First-principles data

HSE06 gives C on O's site with added F near the interface of amorphous SiO2 on amorphous InGaZnO4 (model 2) (depth in a-InGaZnO4 = 6.6 Å, relative to interface 1) (remark: one site in one model; includes a wider rearrangement of the stack; an unsure charge correction; not checked against measurements) an E_reaction (passivation, F2 reservoir) at E_F = E_midgap of amorphous InGaZnO4, negative for exothermic of -2.05 eV and a passivation reaction energy with HF as source and 1/2 H2 as by-product, E_F at mid-gap of amorphous InGaZnO4 (negative if exothermic) of 0.85 eV.
HISS gives an N vacancy with added F near the interface of SiO2 on the polar faces of GaN (distance from interface 1 1.3 Å, within GaN, (0001) Ga-face in contact with SiO2) (remark: one site in one model; the defect moves or rebonds away from this site; includes a wider rearrangement of the stack; its rebonding leaves an atom further out short of a bond; its depth differs with its charge; not checked against measurements) a defect passivation energy with a reservoir of F2 molecules and a mid-gap Fermi level in GaN (negative for an exothermic reaction) of -3.49 eV and a passivation reaction energy (negative if exothermic) from HF, releasing 1/2 H2 (Fermi level at mid-gap of GaN) of -0.45 eV.
HSE06 gives oxygen-vacancy–fluorine complex near the interface of an amorphous HfO2 film on amorphous In3GaZn2O8 (depth in a-HfO2 = 0.0 Å, relative to interface 2) (remark: one site in one model; includes a wider rearrangement of the stack; a lower structure may be missing; not checked against measurements) an E_reaction (passivation, F2 reservoir) at E_F = E_midgap of amorphous In3GaZn2O8, negative for exothermic of -3.03 eV and a passivation reaction energy with HF as source and 1/2 H2 as by-product, E_F at mid-gap of amorphous In3GaZn2O8 (negative if exothermic) of -0.12 eV.
HISS gives an O vacancy with added F near the interface of amorphous HfO2 on monolayer MoS2 (1.1 Å into the amorphous HfO2 from interface 1) (remark: one site in one model; the defect moves or rebonds away from this site; a lower structure may be missing; not checked against measurements) a passivation reaction energy (negative if exothermic) exchanging atoms with F2 molecules (Fermi level at mid-gap of monolayer MoS2) of -3.50 eV and a passivation reaction energy (negative if exothermic) from HF, releasing 1/2 H2 (Fermi level at mid-gap of monolayer MoS2) of -0.46 eV.
r²SCAN gives an O vacancy with added 2 F near the interface of amorphous HfO2 on amorphous InGaZn4O7 (2.7 Å into the amorphous InGaZn4O7 from interface 1) (remark: one site in one model; includes a wider rearrangement of the stack; a lower structure may be missing; not checked against measurements) an E_reaction (passivation, F2 reservoir) at E_F = E_midgap of amorphous InGaZn4O7, negative for exothermic of -5.84 eV and a ΔE for passivation by 2 HF with H2 released, negative if exothermic, E_F at mid-gap of a-InGaZn4O7 of -0.21 eV.
HSE06 gives defect complex V_O + 2 F near the heterointerface of an amorphous HfO2 film on amorphous In2O3 (depth in a-In2O3 = 1.3 Å, relative to interface 1) (remark: one site in one model; a nearby site is lower; a lower state of another sort isn't counted; a lower structure may be missing; not checked against measurements) an E_reaction (passivation, F2 reservoir) at E_F = E_midgap of amorphous In2O3, negative for exothermic of -4.08 eV and a ΔE for passivation by 2 HF with H2 released, negative if exothermic, E_F at mid-gap of a-In2O3 of 1.73 eV.
HISS predicts that an O vacancy with added F near the interface of amorphous Al2O3 on amorphous InGaZnO4 (0.4 Å into the amorphous Al2O3 from interface 2) (remark: one site in one model; includes a wider rearrangement of the stack; an unsure charge correction; a lower structure may be missing; not checked against measurements) has an E_reaction (passivation, F2 reservoir) at E_F = E_midgap of amorphous InGaZnO4, negative for exothermic of -2.99 eV and a passivation reaction energy with HF as source and 1/2 H2 as by-product, E_F at mid-gap of amorphous InGaZnO4 (negative if exothermic) of 0.05 eV.
HSE06 predicts that an O vacancy–F complex near the amorphous Al2O3/bixbyite In2O3(001) interface (located in bixbyite-type In2O3 at a distance of 2.4 Å from interface 1) (remark: one site in one model; not checked against measurements) has a defect passivation energy for atom exchange with F2 molecules at a mid-gap Fermi level in bixbyite-type In2O3 (negative when exothermic) of -3.44 eV and a passivation reaction energy (negative if exothermic) from HF, releasing 1/2 H2 (Fermi level at mid-gap of bixbyite In2O3) of -0.54 eV.
HISS gives an O vacancy with added 2 F near the interface of amorphous Al2O3 on amorphous InGaZn4O7 (1.9 Å into the amorphous Al2O3 from interface 1) (remark: one site in one model; a lower structure may be missing; not checked against measurements) an E_reaction (passivation, F2 reservoir) at E_F = E_midgap of amorphous InGaZn4O7, negative for exothermic of -5.11 eV and a ΔE for passivation by 2 HF with H2 released, negative if exothermic, E_F at mid-gap of a-InGaZn4O7 of 0.97 eV.
HISS predicts that a regular Si-Si bond with added 2 F near the interface of SiO2 on Si(001) (model 3) (1.6 Å into the Si from interface 1) (remark: one site in one model; not checked against measurements) has a passivation energy relative to F2 molecules (negative if exothermic) with the Fermi level at Si midgap of -8.13 eV and a passivation reaction energy (negative if exothermic) from 2 HF, releasing H2 (Fermi level at mid-gap of Si) of -2.05 eV.
HSE06 gives a complex of added F and an N dangling bond (two Si nearest neighbors) in the vicinity of the Si4O5N2/Si(001) interface (depth in a-Si4O5N2 = 4.5 Å, relative to interface 2) (remark: one site in one model; the site was built around H, so may be tight; a lower structure may be missing; not checked against measurements) a passivation energy relative to F2 molecules (negative if exothermic) with the Fermi level at Si midgap of -1.16 eV and an E(products) − E(reactants) for passivation by HF yielding 1/2 H2, with ε_F at silicon midgap of 1.75 eV.
r²SCAN gives a Si dangling bond (backed by two Si and one Ge) with added F near the interface of HfO2/SiO2 on Si0.75Ge0.25(001) strained to Si (Si0.75Ge0.25 side, 0.5 Å from interface 1, i.e. the upper (001) face of Si0.75Ge0.25 meeting SiO2) (remark: one site in one model; the site was built around H, so may be tight; a lower structure may be missing; not checked against measurements) a defect passivation energy with a reservoir of F2 molecules and a mid-gap Fermi level in Si0.75Ge0.25 (negative for an exothermic reaction) of -4.95 eV and a passivation reaction energy (negative if exothermic) from HF, releasing 1/2 H2 (Fermi level at mid-gap of Si0.75Ge0.25) of -2.13 eV.
HSE06 predicts that a threefold-coordinated Si site (two Si neighbors, one O neighbor) with F added to its dangling bond near the HfO2/Si(001) boundary (depth 0.5 Å in the Si, upper (001) face against HfO2, interface 1) (remark: one site in one model; the site was built around H, so may be tight; a lower structure may be missing; not checked against measurements) has a passivation energy relative to F2 molecules (negative if exothermic) with the Fermi level at Si midgap of -5.31 eV and an E(products) − E(reactants) for passivation by HF yielding 1/2 H2, with ε_F at silicon midgap of -2.41 eV.
HISS gives an O vacancy with added F near the interface of amorphous HfO2 on amorphous SiO2 (0.3 Å into the amorphous HfO2 from interface 1) (remark: one site in one model; a lower structure may be missing; its depth differs with its charge; not checked against measurements) an E_reaction (passivation, F2 reservoir) at E_F = E_midgap of amorphous HfO2, negative for exothermic of -5.09 eV and a passivation reaction energy with HF as source and 1/2 H2 as by-product, E_F at mid-gap of amorphous HfO2 (negative if exothermic) of -2.05 eV.
HISS gives a C dangling bond (backed by three Si, a C adatom over a second-layer C) with added F near the interface of SiO2 on the polar faces of 4H-SiC (0.4 Å deep in amorphous SiO2 measured from interface 1, SiO2 on the (0001) Si face of 4H-SiC) (remark: one site in one model; the site was built around H, so may be tight; a lower structure may be missing; not checked against measurements) a reaction energy of defect passivation against molecular F2, with the Fermi level half the band gap above the 4H-SiC valence band edge (positive if endothermic, negative if exothermic) of -3.10 eV and a passivation reaction energy (negative if exothermic) from HF, releasing 1/2 H2 (Fermi level at mid-gap of 4H-SiC) of -0.06 eV.
r²SCAN predicts that an N vacancy with added F near the interface of Al2O3 on GaN(0001) (distance from interface 1 1.5 Å, within GaN, (0001) Ga-face in contact with Al2O3) (remark: one site in one model; the defect moves or rebonds away from this site; includes a wider rearrangement of the stack; not checked against measurements) has a defect passivation energy with a reservoir of F2 molecules and a mid-gap Fermi level in GaN (negative for an exothermic reaction) of -3.13 eV and a passivation reaction energy (negative if exothermic) from HF, releasing 1/2 H2 (Fermi level at mid-gap of GaN) of -0.32 eV.